Simulation summary

Crystal	Symmetry	Functional	Result
NaS7SiY3	P6_3	r2SCAN meta-GGA	NN Si–S separation 2.11 angstrom; NN Na–S separation 2.68 angstrom; NN Y–S separation 2.78 angstrom
Ni5Si2	C2/c	r2SCAN meta-GGA	NN Ni–Si separation 2.26 angstrom
Nb2Ru3Zr	Cmmm	r2SCAN meta-GGA	NN Nb–Ru separation 2.71 angstrom; NN Zr–Ru separation 2.76 angstrom
C17H21N	P-1	r²SCAN+rVV10	NN C–H separation 1.08 angstrom; shortest C–C bond length 1.39 angstrom; NN C–N separation 1.45 angstrom